transition-state theory on ωB97M-V//r²SCAN+rVV10 gives the reaction O-H* + HfCp(NMe2)3 → O-Hf(C5H5)(NMe2)2* + HNMe2 (HfCp(NMe2)3 = (cyclopentadienyl)tris(dimethylamido)hafnium) at a full inhibitor layer of 1,2,4-triazole (bound by triazole + OH* → C2H2N3* + H2O; 3.4 per nm²) on amorphous SiO2 with 4.1×10¹⁴ OH/cm² (1.45 nm² supercell, gas pressure 10 Pa) (remark: not checked against measurements; from a constrained structure, not a true saddle; one patch of a glass that a learned potential made; the slab has a lower form; with estimated vibrations) a log10 of the rate constant of the reaction from the adsorbed state in s⁻¹ (250 °C) of -7.5.